DFT results

Task: estimate the r2SCAN result for interstitial Cr diffusion in NbN (niobium nitride) [P6̄m2, No. 187].
Answer: q_Bader(Cr) at the transition state 0.55 e, transition-state chromium magnetic moment 0.98 μ_B, transition-state relaxation volume 19.7 Å³, shortest Cr-N interatomic distance at the saddle point 1.79 angstrom and shortest Cr-Nb interatomic distance at the saddle point 1.90 angstrom

Task: estimate the r2SCAN result for Cr_V in V₂N (divanadium nitride) [P3̄1m, No. 162].
Answer: partial charge on chromium from Bader analysis 0.62 e, local magnetic moment on Cr 1.66 μ_B, defect relaxation volume -0.4 Å³ and d_min(Cr-N) 1.95 angstrom